Calculated properties

cobalt silicide (CoSi) (space group P2_13), free-standing (100) nanofilm (thickness 1.75 nm), 32 atomic layers, both faces Co/Si-terminated and cut 0.87 Å above the next Co/Si layer, with 5.2 F atoms/nm² adsorbed in an ordered layer on the top face by PBEsol on rescaled r²SCAN geometries (remark: functionals differ widely on its moments) => maximum atomic magnetic moment 0.00 μ_B
HfN (space group Fm-3m), free-standing 0.43 nm diameter [111] nanowire, 10 atoms per repeat, as Hf5N5 by RPBE on rescaled r²SCAN geometries => maximum atomic magnetic moment 0.19 μ_B, algebraically smallest magnetic moment on any atom (largest moment defined as positive) -0.03 μ_B, Σμ_i over all atoms in the 10-atom cell 0.61 μ_B
Fe (space group Im-3m), (110) cleavage through a layer of interstitial H, 4.55 H per nm² or 1 per 4 primitive cells of the plane, neutral cell, cut between atomic planes 1.97 Å apart by PBEsol => largest local moment μ_max for a cleavage gap opened by 2.2 Å without relaxation 2.56 μ_B, maximum atomic moment m_max in the large-separation limit of rigid cleavage 2.55 μ_B
Ge (space group Fd-3m), (111) cleavage through a layer of substitutional Sn on Ge sites, 1.79 Sn per nm² or 1 per 4 primitive cells of the plane, neutral cell, cut between atomic planes 2.46 Å apart by r2SCAN => largest local moment μ_max for a cleavage gap opened by 2.2 Å without relaxation 0.27 μ_B, maximum atomic moment m_max in the large-separation limit of rigid cleavage 0.30 μ_B
Co (space group P6_3/mmc), free-standing (0001) nanofilm (thickness 0.79 nm), 4 atomic layers, with 9.6 O atoms/nm² adsorbed in an ordered layer on the top face by PBEsol => maximum atomic magnetic moment 1.72 μ_B, algebraically smallest magnetic moment on any atom (largest moment defined as positive) 0.06 μ_B, Σμ_i over all atoms in the 9-atom cell 12.48 μ_B
ZrSi2 (space group Cmcm), free-standing 0.93 nm diameter [100] nanowire, 15 atoms per repeat, as Zr5Si10 by PBEsol on rescaled r²SCAN geometries (remark: partly reconstructed from the ideal cut; its moments gain little, and may vanish with more k-points) => maximum atomic magnetic moment 0.15 μ_B, algebraically smallest magnetic moment on any atom (largest moment defined as positive) 0.00 μ_B, Σμ_i over all atoms in the 15-atom cell 0.48 μ_B
tungsten silicide (WSi2) (space group I4/mmm), isolated [100] wire in vacuum, 2.04 nm in diameter,, 78 atoms per repeat, as W26Si52 by r2SCAN (remark: magnetic here, unlike the bulk, perhaps spuriously; functionals differ widely on its moments; its moments gain little, and may vanish with more k-points) => maximum atomic magnetic moment 0.44 μ_B, algebraically smallest magnetic moment on any atom (largest moment defined as positive) -0.02 μ_B, Σμ_i over all atoms in the 78-atom cell 1.64 μ_B
barium titanium oxide (BaTiO3) (space group P4mm), brittle cleavage parallel to the (001) crystallographic plane, tetragonal perovskite structure, cut between atomic planes 1.97 Å apart, with O outermost on one side and Ba on the other by r2SCAN (remark: in r2SCAN the structure is unstable, or nearly so, even before it's strained; may depend on the slab's thickness) => maximum atomic moment m_max in the large-separation limit of rigid cleavage 0.18 μ_B
tungsten carbide (WC) (space group P-6m2), isolated [10-10] wire in vacuum, 0.97 nm in diameter,, 36 atoms per repeat, as W18C18 by RPBE on rescaled r²SCAN geometries (remark: functionals differ widely on its moments) => maximum atomic magnetic moment 0.00 μ_B
Bi2O2Se (space group I4/mmm), cleavage on the (001) plane, anti-ThCr2Si2-type structure, cut between atomic planes 1.81 Å apart, with Se outermost on one side and Bi on the other by r2SCAN => largest local moment μ_max for a cleavage gap opened by 2.6 Å without relaxation 0.36 μ_B, largest local moment μ_max for a cleavage gap opened by 3.6 Å without relaxation 0.42 μ_B
Mo3Al (space group Pm-3n), free-standing 0.81 nm diameter [110] nanowire, 24 atoms per repeat, as Al6Mo18 by r2SCAN (remark: magnetic here, unlike the bulk, perhaps spuriously; functionals differ widely on its moments; its moments gain little, and may vanish with more k-points) => maximum atomic magnetic moment 0.46 μ_B, algebraically smallest magnetic moment on any atom (largest moment defined as positive) -0.08 μ_B, Σμ_i over all atoms in the 24-atom cell 1.60 μ_B
molybdenum silicide (MoSi2) (space group I4/mmm), (001) cleavage through a layer of substitutional F on Si sites, C11b structure, 2.44 F per nm² or 1 per 4 primitive cells of the plane, neutral cell, cut between atomic planes 1.33 Å apart, with Si outermost on both sides by r2SCAN => largest local moment μ_max for a cleavage gap opened by 2.2 Å without relaxation 0.13 μ_B, maximum atomic moment m_max in the large-separation limit of rigid cleavage 0.14 μ_B
tantalum silicide (TaSi2) (space group P6_222), isolated [2-1-10] wire in vacuum, 1.18 nm in diameter,, 36 atoms per repeat, as Ta12Si24 by RPBE on rescaled r²SCAN geometries (remark: partly reconstructed from the ideal cut) => maximum atomic magnetic moment 0.16 μ_B, algebraically smallest magnetic moment on any atom (largest moment defined as positive) -0.01 μ_B, Σμ_i over all atoms in the 36-atom cell 0.35 μ_B
intermetallic Al3Ir (space group P6_3/mmc), free-standing (0001) nanofilm (thickness 1.16 nm), 9 atomic layers, both faces Al-terminated and cut 1.32 Å above the next Al/Ir layer by PBEsol on rescaled r²SCAN geometries => maximum atomic magnetic moment 0.11 μ_B, algebraically smallest magnetic moment on any atom (largest moment defined as positive) 0.00 μ_B, Σμ_i over all atoms in the 12-atom cell 0.41 μ_B
titanium nitride (TiN) (space group Fm-3m), (100) cleavage through a layer of substitutional Fe on Ti sites, 2.79 Fe per nm² or 1 per 4 primitive cells of the plane, neutral cell, cut between atomic planes 2.12 Å apart, with Ti and N outermost on both sides by r2SCAN => largest local moment μ_max for a cleavage gap opened by 2.2 Å without relaxation 3.39 μ_B, maximum atomic moment m_max in the large-separation limit of rigid cleavage 3.36 μ_B